First-principles data

## gaseous MgCp(vinyl)⁻, doublet, anion of: (cyclopentadienyl)(vinyl)magnesium
ωB97X-D3(BJ) results
remark: the ion is at best metastable
shortest Mg-C distance (center to ligand): 2.147 Å
longest Mg-C distance (center to ligand): 2.461 Å
C-Mg-Cp angle: 125 degrees